DFT results

the study of adsorption in HSE06 (starting from r2SCAN's structures) predicts that the (0001) surface of Ge₁₀Si₇ (space group R3̄m) (slab: large) has an energy of hydrogen adsorption with the Heyd–Scuseria–Ernzerhof (HSE06) functional of -0.24 eV.

an independent-particle absorption spectrum (r2SCAN, shifted to HSE06's gap) gives IrTi₈Al₁₅O₄₀ (space group P1) (gap: HSE06, wavelength: 589, thickness: 500) a theoretical offset of the absorption edge above E_g of 0.10 eV, a n(589 nm) of 2.03 and a birefringence value (Δn) at λ = 589 nm of 0.149.

r2SCAN gives Pt₂Mn₉B₈ (space group I4̄m2) a largest local moment of 3.94 μ_B, a saturation magnetization of 1.00 T, a modulus of the electron spin polarization P(E_F) of 8 % and a lowest energy among non-FM spin configurations, referenced to FM of -20 meV per magnetic atom.

r2SCAN predicts that Ta₇Ag₈TeF₄₈ (space group Amm2) (remark: the magnetic order is undecided) has a largest local moment of 0.13 μ_B and a saturation magnetization of 0.01 T.

r2SCAN gives NbTlO₄ (space group P2/c) a shear modulus μ of 49 GPa and a modulus of elasticity in tension of 132 GPa.

r2SCAN predicts that V₂SiC (space group P6₃/mmc) has a mass per unit volume of 5.27 g/cc, an energy relative to competing phases of 41 meV/atom, a cohesive energy (E_coh) of 5.99 eV atom⁻¹ and a density of states at the Fermi level of 0.48 per eV per atom.

HSE06 predicts that Nb₄Sn₇O₂₄ (space group P2/m) has a theoretical E_g (direct) of 3.76 eV.

r2SCAN gives ordered Hg₀.₅Cd₀.₂₅Zn₀.₂₅S (space group I4̄2m) a shallow-donor binding energy in the hydrogenic effective-mass approximation of 6.0 meV, an effective donor Bohr radius a_D of 78.4 angstrom and an effective static dielectric constant seen by a point charge of 15.2.

r2SCAN+U predicts that the Oᵢ defect in Fe₄Sr₆O₁₃ (space group Cmmm) has an E_b of one added O atom of 0.68 eV, a relaxation volume Ω_rel of an interstitial oxygen atom of -4.8 Å3, a change in total magnetic moment of the cell on adding one O atom of 0.00 μ_B and a magnitude of the volume change on inserting one O atom of 4.8 Å3.

HSE06 gives WSr₂O₅ (space group Pnma) a magnetic moment per atom of 0.00 Bohr magnetons per atom.

r2SCAN predicts that the (010) surface of Mg₂Cu₃SbO₆ (space group C2/m) has a valence band maximum below the vacuum level of 4.07 eV.

r2SCAN gives ordered NiAs₀.₅P₀.₅ (space group P2₁/c) a bulk modulus K of 147 GPa.